[DFT-PBE] GdThTl in P6_3/mmc: largest local moment = 7.37 Bohr magnetons, saturation magnetization = 0.00 T, unsigned degree of spin polarisation at EF = 0.0 %, energy of the lowest non-ferromagnetic order relative to the ferromagnetic state = -42 meV per magnetic atom
[DFT (r2SCAN)] ScVFeSi2 in C2/m: ρ_calc = 4.69 g cm⁻³, energy relative to the most stable decomposition products = 159 meV/atom, cohesive energy per atom = 5.04 eV per atom, Fermi-level density of states = 0.57 per eV per atom
[DFT (r2SCAN)] La4NiPtSb4 in P21/m, no spin: heat of formation = -1.30 eV per atom
[DFT (r2SCAN)] CsPF6 (caesium hexafluorophosphate) in P6_3/mmc: ρ_calc = 3.42 g cm⁻³, energy relative to the most stable decomposition products = -230 meV/atom, cohesive energy per atom = 4.21 eV per atom
[r2SCAN+U] Ba2Co2O5 in C2: ρ_calc = 5.55 g cm⁻³
[DFT-PBE] V3MoN4 in P6_3/mmc: heat of formation = -0.97 eV per atom
[diffusion Monte Carlo on cohesion (with LDA's fixed nodes)] Ruddlesden-Popper Ba2ZrO4 in I4/mmm: E_coh (DMC) = 6.33 eV per atom
[r2SCANh] La2WH6 in Fm-3m: V/N = 12.3 Å³/atom
[DFT (r2SCAN)] Mg2Ru3Ir2Si3 in R-3m: V/N = 13.0 Å³/atom
[HSEsol] ordered Cd0.2Zn0.8Te in I-4: calculated energy band gap = 2.05 eV
[DFT (r2SCAN)] YPt2 in Cmcm, no spin: modulus of elasticity in shear = 50 GPa, modulus of elasticity = 135 GPa
[r2SCAN+U] FeOF in Pmn21: heat of formation = -2.11 eV per atom